Simulation summary

orthorhombic Al4VO7 (Cmcm, orthorhombic), neutral O vacancy (Vac_O) (site 3 of 3), supercell size: 24 atoms, reference: pure elements
functional: r2SCAN+D3(BJ)-ATM
remark: doubtful: it includes the strain energy of another functional's geometry
formation energy E_f: 6.5 eV